AgGeSbSe3 (space group Cc) was studied in r2SCAN, where its bulk modulus equals 27 GPa.

KBa3AgHgBi2 (space group Pmm2) was studied in r2SCAN+rVV10, where its bulk modulus equals 27 GPa.

rhombohedral B4MgN2Sc2Ti (space group R3m) was studied in r2SCAN, where its bulk modulus equals 198 GPa.

orthorhombic CoGeTe (space group Pbca) was studied in r2SCAN+rVV10, where its bulk modulus equals 116 GPa.

Within r2SCAN+rVV10, KAgS (space group Pnma) is found to have a bulk modulus of 17 GPa.

VRe (space group Pm-3m) was studied in r2SCAN, where its bulk modulus equals 305 GPa.

monoclinic Al4BeSb4Te4Zn3 (space group Pm) was studied in r2SCAN+rVV10, where its bulk modulus equals 54 GPa.

tetragonal O6Sb2Tl (space group P4_2/mnm) was studied in r2SCAN, where its bulk modulus equals 173 GPa.

trigonal Ag4Co2MnNiO8 (space group P312) was studied in r2SCAN+U, where its bulk modulus equals 169 GPa.

Within r2SCAN, orthorhombic O3TeZn (space group Pnma) is found to have a bulk modulus of 82 GPa.

Hf2Ta2C2AsP (space group P-6m2) was studied in r2SCAN, where its bulk modulus equals 218 GPa.

monoclinic ordered MgSnAs0.5P1.5 (space group C2) was studied in r2SCAN+rVV10, where its bulk modulus equals 62 GPa.